DFT results

1. otherwise H-covered Si(001)-2×1 with rebonded SB steps, reaction NH3(g) → NH2* + H* (dissociative adsorption) at the two atoms of the upper terrace's last dimer (bare Si and bare Si), 4.73 nm² cell: transition-state theory on HSE06-D3(BJ)//r2SCAN+rVV10 with a CCSD(T) cluster correction (remark: r2SCAN+rVV10 missed its lab check on barriers) lg(r/s⁻¹) per free surface site, gas → TS, 1 Torr, 400 °C 4.2, lg(r/s⁻¹) per free surface site, gas → TS, 1 Torr, 600 °C 3.8, lg(r/s⁻¹) per free surface site, gas → TS, 1 Torr, 800 °C 3.6, lg(r/s⁻¹) per free surface site, gas → TS, 1 Torr, 1000 °C 3.5, base-10 logarithm of the rate constant (s⁻¹) at 400 °C, with the adsorbed state as the initial state 7.4, base-10 logarithm of the rate constant (s⁻¹) at 600 °C, with the adsorbed state as the initial state 8.7